Simulation summary

| Crystal | Symmetry | System | Method | Result |
|---|---|---|---|---|
| Ni2AuInBi intermetallic | P3m1 | neutral Bi-on-Ni antisite (next to 3 Au, 3 Bi, 2 In and 3 Ni), cell size N_atoms = 30 | PBE | density of electronic states g(E) within roughly 0.4 eV on either side of the Fermi level 0.458 states/eV per atom |
| HfZr7N8 (hafnium zirconium nitride) | C2/m | - | PBEsol | density of electronic states g(E) within roughly 0.4 eV on either side of the Fermi level 0.316 states/eV per atom |
| rock-salt InN | - | O atom occupying a N lattice site, 12.5% O-doped | PBE | density of electronic states g(E) within roughly 0.4 eV on either side of the Fermi level 0.085 states/eV per atom |
| TiWN (titanium tungsten nitride) | P3m1 | Mn atom occupying a W lattice site, 1 out of 9 | vdW-DF-cx | density of electronic states g(E) within roughly 0.4 eV on either side of the Fermi level 0.466 states/eV per atom; DOS spin polarization near EF 2.60 %; total spin moment per cell 1.349 μB; largest local magnetic moment (spin contribution) 1.641 μB |